## tetragonal MgCuLiSiS$_4$ in I$\bar{4}$, no. 82, Ni dopant on a Cu site (NiCu)
the study of a defect (r2SCAN, against HSE06's band edges) results
ΔH$_f$ of the defect at E$_F$ = E$_{VBM}$ + E$_g$/2 in its most favorable growth limit: 0.94 eV

## monoclinic Be$_7$HgTe$_8$ in C2, no. 5, H at an interstitial site (H$_\text{i}$)
the study of a defect (r2SCAN, against HSE06's band edges) results
ΔH$_f$ of the defect at E$_F$ = E$_{VBM}$ + E$_g$/2 in its most favorable growth limit: 1.67 eV

## CuTe2O4I in Pca21, Sb on Te's site
the study of a defect (r2SCAN+rVV10, against HSE06's band edges) results
ΔH$_f$ of the defect at E$_F$ = E$_{VBM}$ + E$_g$/2 in its most favorable growth limit: 0.30 eV

## tetragonal Be$_2$HgTe$_3$ in I$\bar{4}$m2, no. 119, H at an interstitial site (H$_\text{i}$)
the study of a defect (r2SCAN+rVV10, against HSE06's band edges) results
ΔH$_f$ of the defect at E$_F$ = E$_{VBM}$ + E$_g$/2 in its most favorable growth limit: 1.39 eV